How well do first-principles methods describe SrUO3 (Pnma)?

Density: calculated: r2SCAN+U 7.69 g/cm³; r2SCAN meta-GGA 7.72 g/cm³ | measured: 7.78 g/cm³ (perovskite, from unit-cell volume)
Formation energy: calculated: r2SCAN meta-GGA -3.417 eV/atom; r2SCAN+U -3.447 eV/atom | measured: -1672.6 kJ/mol, or -3.4671 eV/atom (formation enthalpy, 298.15 K)